Computed values

LAK on r2SCAN geometries run on a-InGaZnO4 (cooling rate 3 K/ps), O atom (bonded to 1 In, 1 Ga and 2 Zn; 2.80 Å from the defect) at an O vacancy (charge 0; the missing O was bonded to 1 In, 1 Ga and 2 Zn; nearest metals Zn at 1.7 Å, Ga at 1.8 Å, Zn at 2.3 Å, In at 2.4 Å and Zn at 2.9 Å) (remark: such values missed their lab check; a learned potential made the glass) finished: ¹⁷O quadrupole coupling C_Q (eQV_zz/h) = -1.58 MHz